Computed values

1. reactant complex of the gas-phase reaction Hf(CH3CH(CH3)O)4 + SiH3NHSiH3 → Hf(CH3CH(CH3)O)3(N(SiH3)2) + CH3CH(CH3)OH, singlet; second reactant: a molecular model of an imide bridge; surface modeled: silicon nitride: PW6B95-D3(BJ)//ωB97X-D3(BJ) (remark: not checked against measurements) ΔH(298 K) relative to separated reactants -61.9 kJ mol⁻¹